First-principles data

SnPt2S6 (space group P-31m) (-2% biaxial strain in the (0001) plane) was studied in LDA (remark: doubtful), where its harmonic mean of the directional hole effective masses equals 0.878 m0.
Within PET-OMat-S (machine-learned potential), triclinic ordered Sn0.0625Ge0.3125Si0.625 (space group P1, triclinic) (-2.4% uniaxial strain along [010]) is found to have a volume of 22 A^3/atom.